DFT results

crystal, symmetry, case, theory, remark, result
scandium trialuminide (Al₃Sc), Pm3̄m, "Zn dissolved, rich limits set by the pure elements or spontaneous vacancies, ignoring other compounds", r²SCAN, this method missed its lab check, "equilibrium activation energy Q for diffusion via Al vacancies in the Al-rich limit, measured from its lowest-energy site 2.62 eV; Sc-rich equilibrium activation enthalpy of diffusion via V_Al, with its most stable site as the zero of energy 1.96 eV"
copper dialuminide (CuAl₂), I4/mcm, "Cr dissolved, rich limits set by the pure elements or spontaneous vacancies, ignoring other compounds", r²SCAN, this method missed its lab check; this route is in doubt, "Cu-rich equilibrium activation enthalpy of diffusion via V_Al, with its most stable site as the zero of energy 1.70 eV; equilibrium activation energy Q for diffusion via Al vacancies in the Al-rich limit, measured from its lowest-energy site 1.94 eV"